DFT results

We ran PET-MAD-S 1.6 (machine-learned potential) on the point defect Mo(Rh) in L12 VRh3 (1 of 24 replaced) and found that its substitution energy E_sub is 0.90 eV. We ran MS-B86bl on the (100) surface of Sc2InN3 (space group P4/nmm) (6.4 Å film) (remark: doubtful: it includes the strain energy of another functional's geometry) and found that its surface energy per unit area is 2.15 J/m^2.